PBE0-D3(BJ)//ωB97X-D3(BJ) predicts that the gas-phase insertion pathway from HfI4 + GeH2 to Hf(GeH2I)I3 (remark: the same calculation in ωB97M-V missed its lab check on transition metals' reaction enthalpies; the bond is only partly broken in the product) has a 298 K reaction enthalpy of -131.8 kJ/mol.

PW6B95-D3(BJ)//ωB97X-D3(BJ) predicts that the gas-phase conversion of SnCl4 to Sn(PH2)Cl3 via protonolysis by PH3 with release of HCl has a 298 K reaction enthalpy of 21.3 kJ/mol.

r2SCAN-D4//ωB97X-D3(BJ) gives the gas-phase conversion of Ni(CH2CHCH2)2 to Ni(CH2CHCH2)(CH3CH2O) via protonolysis by CH3CH2OH with release of CH3CHCH2 (remark: the same calculation in ωB97M-V missed its lab check on transition metals' reaction enthalpies) a 298 K reaction enthalpy of 59.7 kJ/mol.

ωB97M-V//ωB97X-D3(BJ) predicts that the gas-phase oxidative addition IrCl(CO)2 + CH4 → IrH(CH3)Cl(CO)2 (remark: this method missed its lab check on transition metals' reaction enthalpies) has a 298 K reaction enthalpy of -9.3 kJ/mol, a ΔG of reaction at 100 °C and 1 bar of 40.1 kJ/mol, a ΔG of reaction at 200 °C and 1 bar of 53.2 kJ/mol, a ΔG of reaction at 300 °C and 1 bar of 66.1 kJ/mol and a ΔG of reaction at 400 °C and 1 bar of 78.7 kJ/mol.

ωB97M-V//ωB97X-D3(BJ) gives the homogeneous gas-phase step Al(N(CH3)2)3 + NH2 ⟶ NH3 + Al(CH3NCH2)(N(CH3)2)2 a 298 K reaction enthalpy of -70.3 kJ/mol, a ΔG of reaction at 100 °C and 1 bar of -77.9 kJ/mol, a ΔG of reaction at 200 °C and 1 bar of -80.2 kJ/mol, a ΔG of reaction at 300 °C and 1 bar of -82.5 kJ/mol and a ΔG of reaction at 400 °C and 1 bar of -84.9 kJ/mol.

r2SCAN-D4//ωB97X-D3(BJ) gives the gas-phase reaction MoO2Br2 + Si(OH)3(Si(OH)3) → MoO2(Si(OH)3)Br + SiBr(OH)3 (second reactant: a molecular model of an oxygen vacancy, which is an Si-Si bond; surface modeled: silica) (remark: not checked against measurements; a species has a lower, rearranged form) a 298 K reaction enthalpy of 17.8 kJ/mol.

ωB97M-V//ωB97X-D3(BJ) gives the gas-phase protolysis CoCl2 + CH3CH(CH3)OH → Co(CH3CH(CH3)O)Cl + HCl (remark: this method missed its lab check on transition metals' reaction enthalpies) a 298 K reaction enthalpy of 57.6 kJ/mol, a ΔG of reaction at 100 °C and 1 bar of 60.1 kJ/mol, a ΔG of reaction at 200 °C and 1 bar of 61.1 kJ/mol, a ΔG of reaction at 300 °C and 1 bar of 62.1 kJ/mol and a ΔG of reaction at 400 °C and 1 bar of 63.0 kJ/mol.

r2SCAN-D4//ωB97X-D3(BJ) gives the gas-phase ligand-exchange reaction SiBr(CH3)3 + Al(CH3)3 → Si(CH3)4 + Al(CH3)2Br (remark: not checked against measurements) a 298 K reaction enthalpy of -63.9 kJ/mol.

PBE0-D3(BJ)//ωB97X-D3(BJ) gives the gas-phase conversion of Ta(CH3O)5 to Ta(CH3O)4(HCOO) via protonolysis by HCOOH with release of CH3OH (remark: the same calculation in ωB97M-V missed its lab check on transition metals' reaction enthalpies) a 298 K reaction enthalpy of -43.1 kJ/mol.

PW6B95-D3(BJ)//ωB97X-D3(BJ) gives the gas-phase ligand-exchange reaction ZrH3F + SiH4 → ZrH4 + SiH3F (remark: not checked against measurements) a 298 K reaction enthalpy of 127.0 kJ/mol.

ωB97M-V//ωB97X-D3(BJ) predicts that the protonolysis reaction TaI5 + (CH3)2NNH2 → Ta(CH3N(CH3)NH)I4 + HI in the gas phase (remark: this method missed its lab check on transition metals' reaction enthalpies) has a 298 K reaction enthalpy of -56.9 kJ/mol, a ΔG of reaction at 100 °C and 1 bar of -47.8 kJ/mol, a ΔG of reaction at 200 °C and 1 bar of -45.6 kJ/mol, a ΔG of reaction at 300 °C and 1 bar of -43.7 kJ/mol and a ΔG of reaction at 400 °C and 1 bar of -42.0 kJ/mol.

ωB97M-V//ωB97X-D3(BJ) predicts that the gas-phase ligand-exchange reaction MoO2F2 + SiH2I2 → MoO2FI + SiH2FI (remark: not checked against measurements) has a 298 K reaction enthalpy of -50.7 kJ/mol, a ΔG of reaction at 100 °C and 1 bar of -55.4 kJ/mol, a ΔG of reaction at 200 °C and 1 bar of -56.7 kJ/mol, a ΔG of reaction at 300 °C and 1 bar of -58.1 kJ/mol and a ΔG of reaction at 400 °C and 1 bar of -59.4 kJ/mol.

ωB97M-V//ωB97X-D3(BJ) predicts that the gas-phase oxidative addition RhCl(CO)2 + SiHCl3 → RhH(SiCl3)Cl(CO)2 (remark: this method missed its lab check on transition metals' reaction enthalpies) has a 298 K reaction enthalpy of -97.8 kJ/mol, a ΔG of reaction at 100 °C and 1 bar of -31.6 kJ/mol, a ΔG of reaction at 200 °C and 1 bar of -13.0 kJ/mol, a ΔG of reaction at 300 °C and 1 bar of 5.6 kJ/mol and a ΔG of reaction at 400 °C and 1 bar of 24.1 kJ/mol.

ωB97M-V//ωB97X-D3(BJ) predicts that the oxidative addition of HBr to Ir(acac)(CO)2 to form IrH(acac)Br(CO)2 in the gas phase (acac: acetylacetonate) (remark: this method missed its lab check on transition metals' reaction enthalpies; the path may end in a higher isomer of the product) has a 298 K reaction enthalpy of -66.9 kJ/mol, a ΔG of reaction at 100 °C and 1 bar of -10.1 kJ/mol, a ΔG of reaction at 200 °C and 1 bar of 5.7 kJ/mol, a ΔG of reaction at 300 °C and 1 bar of 21.6 kJ/mol and a ΔG of reaction at 400 °C and 1 bar of 37.5 kJ/mol.

ωB97M-V//ωB97X-D3(BJ) (ωB97X-V for some structures) gives the gas-phase reaction MoOF4 + Si(OCH3)(OSiH3)3 → Mo(OSi(OSiH3)3)(CH3O)F4 (second reactant: a molecular model of a methoxy group; surface modeled: silica) (remark: not checked against measurements) a 298 K reaction enthalpy of -17.3 kJ/mol, a ΔG of reaction at 100 °C and 1 bar of 52.9 kJ/mol, a ΔG of reaction at 200 °C and 1 bar of 72.2 kJ/mol, a ΔG of reaction at 300 °C and 1 bar of 91.2 kJ/mol and a ΔG of reaction at 400 °C and 1 bar of 110.2 kJ/mol.

PBE0-D3(BJ)//ωB97X-D3(BJ) gives the gas-phase ligand exchange Zr(C2H5)Cl3 + Zn(C2H5)2 → Zr(C2H5)2Cl2 + Zn(C2H5)Cl (remark: not checked against measurements) a 298 K reaction enthalpy of 33.4 kJ/mol.